DFT results

According to DFT (PBEsol), PtS (P42/mmc) (-1.5% biaxial strain in the (001) plane) has a lowest optical phonon at the zone centre (negative if imaginary) of 107.4 cm⁻¹. At the rVV10 level, CH4N2O (#18) (external pressure of 2 GPa) shows a lowest optical phonon at the zone centre (negative if imaginary) of 87.41 cm⁻¹. At the HSE06 hybrid DFT level, RuPd3Ni2Si3 (Amm2) shows a lowest optical phonon at the zone centre (negative if imaginary) of 91.29 cm⁻¹. According to MACE-MPA-0 (machine-learned potential), Nb5MoCo4 (P4/mmm) has a lowest optical phonon at the zone centre (negative if imaginary) of 45.33 cm⁻¹. At the PET-OMAD-S (machine-learned potential) level, Al2As3Bi3Ga4 (#156) shows a lowest optical phonon at the zone centre (negative if imaginary) of 22.35 cm⁻¹. According to Stillinger-Weber (force field), CdHg2S2Se (#160) has a lowest optical phonon at the zone centre (negative if imaginary) of 47.48 cm⁻¹. At the PET-OMAD-S (machine-learned potential) level, Hf2GaC (R3m) shows a lowest optical phonon at the zone centre (negative if imaginary) of 94.02 cm⁻¹. According to DFT (PBEsol), FeCu3 (I4/mmm) has a lowest optical phonon at the zone centre (negative if imaginary) of 194.5 cm⁻¹. According to DFT (PBEsol), YCr2AlO6 (R3) has a lowest optical phonon at the zone centre (negative if imaginary) of 167.4 cm⁻¹. According to DFT (PBEsol), Nb4Mo3Ni2 (P-3m1) has a lowest optical phonon at the zone centre (negative if imaginary) of 87.69 cm⁻¹. At the PET-OMAD-S (machine-learned potential) level, Pb3Te4Y (#65) (remark: doubtful: it relaxed to a cell whose proportions differ from the given one's by over 8%) shows a lowest optical phonon at the zone centre (negative if imaginary) of 14.72 cm⁻¹. According to DFT (PBEsol), PbZrN2 (I-42d) has a lowest optical phonon at the zone centre (negative if imaginary) of -112.6 cm⁻¹. According to rVV10, C10H34N4Rb2O22P4 (#2) has a lowest optical phonon at the zone centre (negative if imaginary) of 33.24 cm⁻¹. At the DFT (PBEsol) level, CMo3N2Ti3 (#157) shows a lowest optical phonon at the zone centre (negative if imaginary) of 193.9 cm⁻¹. At the r2SCAN meta-GGA level, strontium hexaboride (SrB6) (#221) shows a lowest optical phonon at the zone centre (negative if imaginary) of 171.3 cm⁻¹. According to MACE-MPA-0 (machine-learned potential), Hf2TaVCr8 (P-4m2) has a lowest optical phonon at the zone centre (negative if imaginary) of 84.51 cm⁻¹.